A Zn atom (neighbours O at 1.94, 1.95, 1.95 and 2.26 Å; nearest metal Zn at 3.15 Å; 2.22 Å from the defect) at an O vacancy (charge +2; the missing O was bonded to 2 Ga and 1 Zn; nearest metals Ga at 2.1 Å, Zn at 2.2 Å, Ga at 2.6 Å, Zn at 3.0 Å and In at 3.2 Å) in am-InGaZnO₄ was studied in HSE06 ΔSCF on r2SCAN geometries (remark: not checked against measurements; a learned potential made the glass; without the cell's charged background, about 0.2 eV higher per unit of positive charge), where its zinc 2p core-level binding energy minus its mean value in the film without defects equals 0.03 eV.
A Zn atom (with a share of the trapped electrons; neighbours O at 1.91, 1.92, 1.97 and 2.17 Å; nearest metal Zn at 2.74 Å; 2.82 Å from the defect) at an O vacancy (charge 0; the missing O was bonded to 4 Zn; nearest metals Zn at 1.5 Å, Zn at 1.8 Å, Zn at 1.9 Å, Zn at 2.8 Å and Zn at 3.3 Å) in amorphous multicomponent oxide with In, Ga and Zn cations in a mole ratio of 1:1:4 was studied in r2SCAN ΔSCF (remark: not checked against measurements; a learned potential made the glass), where its zinc 2p core-level binding energy minus its mean value in the film without defects equals 0.18 eV.